Calculated properties

- monoclinic Ti$_{2}$TaMoNb$_{2}$C$_{6}$ in #5, -0.5% biaxial strain parallel to (001): PBEsol lowest optical-branch frequency at the BZ center (negative for an imaginary mode) 111.2 cm^-1
- monoclinic cesium gallium selenide (CsGaSe$_{2}$) in #15, under 0.5 GPa pressure: PBEsol (remark: without LO-TO splitting) maximum zone-center phonon frequency (no LO-TO splitting) 285 cm^-1
- PbAl2SnO6 in Amm2: BLYP electron effective mass m* 0.75 mₑ
- cubic Ir-Rh-Cd-In compound IrRhCdIn in #216: PBEsol bulk modulus B 186 GPa
- orthorhombic CsO$_{2}$Cl in #63: r2SCAN low-frequency dielectric constant 5.8
- rhombohedral BaPbF$_{6}$ (barium hexafluoroplumbate) in #148: LAK (remark: doubtful: it includes the strain energy of another functional's geometry) ΔH$_{f}$ -3.09 eV/atom
- rhombohedral ordered Ga$_{0.5}$Al$_{0.5}$P$_{0.5}$Sb$_{0.5}$ in #160: LDA bulk modulus B 70 GPa
- cubic Pd-Ga-Al compound PdGaAl in #216: vdW-DF3-opt2 lowest optical-branch frequency at the BZ center (negative for an imaginary mode) 172.9 cm^-1
- trigonal Hf$_{2}$N$_{2}$S in #164, +2.25% [0001] uniaxial strain: HSE06 calculated direct gap E$_{g}$,dir 2.893 eV
- orthorhombic Cu$_{2}$GeS$_{2}$Te in #44, +2% strain along [010], no Poisson relaxation: r2SCAN mean nearest-neighbor separation 2.340 Å, shortest Te–neighbor distance in the first coordination shell 2.632 Å, maximum first-shell Te–neighbour separation r$_{max}$ 2.633 Å
- WTaRuNi in Pmmm, on the lattice of WMoRuNi: LDA electronic density of states near the Fermi level (within about 0.2 eV) 0.694 states/eV per atom, ⟨v$_{F}$⟩ 5.154 10⁵ m/s, highest spin magnetic moment among all atomic sites 0.000 Bohr magnetons
- rhombohedral Ba-Rh-Sn compound BaRh$_{2}$Sn in #166, -1.5% [0001] uniaxial strain: HSE06 (remark: without LO-TO splitting) maximum zone-center phonon frequency (no LO-TO splitting) 205 cm^-1
- orthorhombic BeZnSeTe in #25: PBEsol on HSE06 bands + spin-orbit coupling directionally averaged electron mobility at 300 K 352.3 cm²/Vs, electron mobility μ$_{e}$ in the loading direction at T = 300 K 336.6 cm²/Vs, average electron mobility perpendicular to the stress at 300 K 360.1 cm²/Vs, one-third of the trace of the hole mobility tensor at 300 K 198.5 cm²/Vs, μ$_{p}$ (∥ stress, 300 K) 150.2 cm²/Vs, average μ$_{h}$ normal to the stress axis at 300 K 222.6 cm²/Vs
- trigonal Fe-Co-Sn compound Fe$_{2}$Co$_{3}$Sn in #164: HSE06 electronic density of states near the Fermi level (within about 0.2 eV) 0.147 states/eV per atom, spin polarization near E$_{F}$ 57.50 %, Hill shear modulus 96.25 GPa, polycrystalline Young's modulus (Hill) 241.1 GPa, elastic constant C$_{11}$ 311.2 GPa, elastic constant C$_{12}$ 96.22 GPa
- cubic Zn-Cu compound ZnCu$_{2}$ in #227: HSE12s calculated energy band gap 0.00 eV
- tetragonal Y-Ti-Nb-Ir compound YTiNbIr$_{2}$ in #119: r2SCAN electrical resistivity at 300 K 26.5 micro-ohm cm
- orthorhombic V-Ru compound V$_{5}$Ru in #65: LDA (VWN) electronic density of states near the Fermi level (within about 0.2 eV) 0.988 states/eV per atom
- hexagonal potassium gallium germanide (KGaGe) in #194, fixed KGaSi cell: HSE06 calculated direct gap E$_{g}$,dir 1.033 eV
- monoclinic Cu$_{2}$MgSiO$_{4}$ in #12: vdW-DF ΔH$_{f}$ -1.94 eV/atom
- rhombohedral In$_{3}$Ga$_{4}$P$_{6}$As in #160: PBEsol ΔH$_{f}$ -0.28 eV/atom
- tetragonal Au-In-Sn compound AuInSn in #131: PET-MAD-S 1.6 (machine-learned potential) bulk modulus B 64 GPa
- tetragonal ordered BaSr$_{0.5}$Ca$_{3.5}$Cd in #107: r2SCAN (remark: without LO-TO splitting) maximum zone-center phonon frequency (no LO-TO splitting) 165 cm^-1
- orthorhombic rubidium zinc oxide (Rb$_{2}$ZnO$_{2}$) in #72: TASK calculated energy band gap 4.15 eV
- SrPdP in I41md, -1% uniaxial strain along [100]: MS2 cell volume per atom 21.5 Å^3/atom
- Pb2IrO3 in Immm: PBEsol ΔH$_{f}$ -0.69 eV/atom
- GeSi3 in P2/m, -1.5% biaxial strain in the (010) plane, other dimensions held: r2SCAN lowest optical-branch frequency at the BZ center (negative for an imaginary mode) 79.35 cm^-1
- tetragonal Cs$_{2}$KMoBrF$_{5}$ in #107, (001) in-plane biaxial strain of +3%, no out-of-plane cell relaxation: GAM highest spin magnetic moment among all atomic sites 2.636 Bohr magnetons, energy relative to the unstrained structure 5.496 meV atom⁻¹, mean in-plane stress σ$_{∥}$ (positive = tensile) 1.292 GPa
- omega-phase titanium, -1.2% [1$\bar{1}$00] uniaxial strain: PBEsol (remark: doubtful: the average over energy may be far from the value at the Fermi level itself, and can even change the other way) electronic density of states near the Fermi level (within about 0.2 eV) 0.987 states/eV per atom
- monoclinic ZrSn$_{2}$S$_{5}$Se in #8: r²SCAN+rVV10 lowest optical-branch frequency at the BZ center (negative for an imaginary mode) 37.72 cm^-1
- triclinic neodymium tungsten oxide (Nd$_{2}$W$_{2}$O$_{9}$) in #2: r2SCAN net magnetic moment μ 0.46 μ_B/atom
- cubic Al$_{3}$BN$_{4}$ in #215, -0.5% biaxial strain parallel to (110): HSE06+BSE RI at 589 nm (incl. excitons) 2.218
- cubic Cu-Al compound Cu$_{7}$Al in #225: HSE06 ΔH$_{f}$ -0.10 eV/atom